Simulation summary

## MgAu<sub>2</sub>Al intermetallic [No. 123]
DFT (r2SCAN) results
principal component of the electric field gradient at the gold site: -4.52 ×10²¹ V/m²
asymmetry parameter of the electric field gradient at Au: 0.08

## Nd<sub>2</sub>Co(SO<sub>4</sub>)<sub>2</sub>(TeO<sub>3</sub>)<sub>2</sub> [No. 2], temp. 300 K
r2SCAN+U results
heat-carrier mean free path (median): 19 nm
median lifetime of heat-carrying phonons: 8.0 ps

## NaMnP (sodium manganese phosphide) [No. 129]
DFT (r2SCAN) results
max. magnon speed: 38 km/s

## CeMgPd<sub>5</sub>P<sub>2</sub> (cerium magnesium palladium phosphide) [No. 123]
DFT (r2SCAN) results
principal component of the electric field gradient at the magnesium site: 0.10 ×10²¹ V/m²
asymmetry parameter of the electric field gradient at Mg: 0.00
Mg quadrupolar coupling constant C<sub>Q</sub> (absolute value): 0.485 MHz
highest-frequency Mg NQR line: 0.145 MHz
principal component of the electric field gradient at the phosphorus site: 7.39 ×10²¹ V/m²
asymmetry parameter of the electric field gradient at P: 0.00

## Ca<sub>2</sub>Ge<sub>7</sub>O<sub>16</sub> [No. 117], Cl dopant on an O site (Cl<sub>O</sub>), Wyckoff 8i, x = 0.07, y = 0.86, z = 0.34, growth conditions giving the defect its lowest formation energy
r2SCAN with HSE06 band edges results
defect formation enthalpy with the Fermi energy at midgap: 0.43 eV

## Ba2EuTaO6 [R-3], at 300 K
DFT (r2SCAN) results
κ<sub>L</sub>: 1.5 W/m-K
lattice contribution to thermal conductivity in the isotopically pure limit: 1.5 W/m-K
κ<sub>L</sub> at 100 nm grain size: 1.4 W/m-K
lattice thermal diffusivity: 0.66 mm²/s
volumetric specific heat at constant volume: 2.27 MJ/(m³ K)
mode-heat-capacity-weighted average anharmonic linewidth as a percentage of frequency: 5.1

## Pr<sub>2</sub>Ti<sub>2</sub>O<sub>5</sub>S<sub>2</sub> [No. 139]
hybrid DFT (HSE06) results
undoped electrical conductivity over relaxation time at 900 K: 3.5e-05 ×10¹⁸ per Ω m s

## Mg3Ir2Al7 [C2/c], 193Ir Mössbauer spectrum
DFT (r2SCAN) results
Ir Mössbauer ΔE<sub>Q</sub>: -0.77 mm/s
principal component of the electric field gradient at the iridium site: -4.59 ×10²¹ V/m²
asymmetry parameter of the electric field gradient at Ir: 0.74

## CsSCN [Pnma], electrons
HSE06 + SOC results
thermopower S with 1e+18 carriers/cm³ at 600 K: -696 μV/K
thermopower S with 1e+19 carriers/cm³ at 600 K: -498 μV/K
thermopower S with 1e+20 carriers/cm³ at 600 K: -301 μV/K
thermopower S with 1e+21 carriers/cm³ at 600 K: -121 μV/K

## HgCdCl<sub>2</sub> (mercury cadmium chloride) [No. 166]
r2SCAN+rVV10 results
principal component of the electric field gradient at the mercury site: 3.58 ×10²¹ V/m²
asymmetry parameter of the electric field gradient at Hg: 0.00
Hg quadrupolar coupling constant C<sub>Q</sub> (absolute value): 33.5 MHz
highest-frequency Hg NQR line: 16.7 MHz

## film of hexagonal BN (0001) on SiO<sub>2</sub> (101) (I-42d)
r2SCAN+rVV10 with HSE06 band edges results
VBO (BN − SiO<sub>2</sub>): 3.51 eV
CBO (BN − SiO<sub>2</sub>): 1.18 eV

## SrLaGa intermetallic [No. 63]
DFT (r2SCAN) results
magnetization M: 0.00 μB per atom

## Y<sub>3</sub>IrIn intermetallic [No. 69]
DFT (r2SCAN) results
principal component of the electric field gradient at the iridium site: -3.80 ×10²¹ V/m²
asymmetry parameter of the electric field gradient at Ir: 0.30
Ir quadrupolar coupling constant C<sub>Q</sub> (absolute value): 74.9 MHz
highest-frequency Ir NQR line: 38.0 MHz

## La<sub>4</sub>Cu<sub>6</sub>MnS<sub>10</sub> (lanthanum copper manganese sulfide) [No. 2]
r2SCAN + SOC results
orbital moment of Mn with magnetisation in the [−0.43 1 0.30] direction: 0.005 μB
orbital moment of Mn with magnetisation in the [0.20 −0.38 1] direction: 0.004 μB

## AgMn<sub>2</sub>SnSe<sub>4</sub> (silver manganese tin selenide) [No. 121]
r2SCAN+rVV10 results
spin polarisation at the Fermi level: -91 %

## Ni<sub>2</sub>IrCu intermetallic [No. 123]
r2SCAN + SOC results
magnetic anisotropy constant K: -7.33 MJ/m³
magnetic anisotropy energy (MAE): -0.72 meV per magnetic atom